Calculated properties

crystal & space group & system & theory & remark & result \\
\hline
molybdenum phosphide (MoP) & P-6m2 & La impurity, chemical potentials bounded by the elemental phases or spontaneous vacancy formation, competing compounds not considered & PBEsol on r2SCAN geometries & the same calculation in r2SCAN missed its lab check; this route is in doubt & activation energy for Mo-vacancy-mediated diffusion at equilibrium under Mo-rich conditions, referenced to the most stable site 6.06 eV; equilibrium activation energy for diffusion by the Mo vacancy mechanism, relative to its most stable site (P-rich limit) 4.53 eV \\
aqueous-phase oxidation by the HO₂⁻ anion of the Ge–H bond in SiGe modeled as a Ge(GeH₃)(SiH₃)₂–H cluster & - & concerted oxidation with 3 additional explicit waters, etchant concentration 1 mol L⁻¹ & PBE0-D3(BJ)/SMD//B3LYP-D4 & this method missed its lab check; ωB97M-V's barriers for Ge and SiGe are far above those from measured etch rates & activation free energy at 25 °C (largest rise from the reactants or any earlier minimum) 104.4 kJ/mol; log10 of the Eyring rate constant per bond (s⁻¹) at 25 °C and 1 M etchant -5.5 \\
baddeleyite (ZrO₂) & - & Ge-Ta pair (Ge_Zr–Ta_Zr), charge 0, spin 1/2, about C1 symmetry, nucleus: O with 3 Zr at 2.10 to 2.22 Å, 2.42 Å from the atom with the most spin & DD-PBE0 on HSE06 geometries & this charge is never the stable one & isotropic ¹⁷O hyperfine constant A_iso -37.8 MHz; ¹⁷O anisotropic HFCC A_aniso (A∥ = A_iso + 2A_aniso) -8.78 MHz; ¹⁷O nuclear quadrupole coupling e²Qq/h -0.91 MHz; site spin magnetisation (Voronoi-cell integration) 0.065 electrons \\
Os adatom on Ni(111) & - & - & RPBE & the same calculation in r2SCAN+rVV10 missed its lab check on barriers & minimum activation energy for surface diffusion by hopping 0.073 eV \\
coherently strained Al₀.₂₅Ga₀.₇₅N on GaN(0001) & - & Ga atom (bonded to 3 N at 1.87 Å; 2.4 Å from the defect's centre; 6.0 Å into the Al0.25Ga0.75N from the interface at the N face (000-1) of GaN) at an N vacancy (charge +3; 6.1 Å into the Al0.25Ga0.75N from the interface at the Ga face (0001) of GaN) in a stack & HSE06 hybrid DFT & one small model of the interface; the alloy is an ordered stand-in & IAO atomic charge of gallium in the electronic ground state 0.89 e \\
α-quartz SiO₂ & - & Zr-O pair (Zr_Si–Oᵢ), charge +1, spin 1/2, about C1 symmetry, nucleus: Si with 4 O at 1.60 to 1.62 Å, 3.61 Å from the atom with the most spin & r2SCAN on HSE06 geometries & - & site spin magnetisation (Voronoi-cell integration) 0.000 electrons \\
β-Si₃N₄(0001) with respective NH₂ and NH surface densities of 6.0 and 6.0 nm⁻² & - & reaction N-Zr(NH2)(NMe2)2* + NH3 → N-Zr(NH2)2(NMe2)* + HNMe2 (co-reactant's ligand exchange; following N-H* + Zr(NMe2)4 → N-Zr(NMe2)3* + HNMe2 and then N-Zr(NMe2)3* + NH3 → N-Zr(NH2)(NMe2)2* + HNMe2; the grafted Zr is bonded to one NH and one NH2 of the surface), computational cell spanning 1.50 nm^2 & r2SCAN+rVV10 & - & E_HOMO − E_vac of the slab before the reaction step -4.55 eV; E_LUMO − E_vac of the slab before reaction -1.00 eV; outward dipole change Δμ per cell (TS − initial surface) 0.48 e Å \\
monoclinic HfO2 & P21/c & Lu on Hf's site next to interstitial Cu, in its lowest form at each charge & DD-r2SCAN & not checked against measurements & relaxation volume of the defect with charge 0 11.1 Å³; dE_f/dε for biaxial strain in the (001) plane, tension positive, q = 0 -202 meV/%; slope of defect formation energy vs. axial tensile strain, uniaxial stress in the [100] direction, q = 0 -74 meV/% \\